According to r2SCAN+D3(BJ), a two-dimensional crystal of monoclinic BiSbSeTe2 (P21/m) (2 layers) has a VBM depth below vacuum of 5.1 eV.